According to DFT-PBEsol, the (001) facet of ferrite (iron) (thickness t = 4.3 Å) has a WF of 3.4 eV. As measured, it has a work function of 4.4 eV ((001) face, approximate value).